First-principles data

Q: What does r2SCAN+U give for Na2Sr3NpO6 in C2/m?
A: The net spin moment is 0.2 μB/atom.

Q: What does r2SCAN+rVV10 give for Cs2Li2VTe4 in C222?
A: The net spin moment is 0.1 μB/atom.

Task: estimate the r²SCAN result for NbNiRhZn in F-43m.
Answer: net spin moment 0.0 μB/atom

Task: estimate the r2SCAN+rVV10 result for GdPSe3S in P-1.
Answer: net spin moment 0.0 μB/atom

Q: What does r²SCAN give for Pd2Pt3Ag in P4/mmm?
A: The net spin moment is 0.2 μB/atom.

Q: What does r2SCAN+rVV10 give for LaUSe4 in C2/m?
A: The net spin moment is 0.0 μB/atom.

Task: estimate the r²SCAN result for Ca2ScHfO6 in P21/c.
Answer: net spin moment 0.1 μB/atom

Q: What does r2SCAN+U+rVV10 give for Mn3In2I8 in C2/m?
A: The net spin moment is 0.0 μB/atom.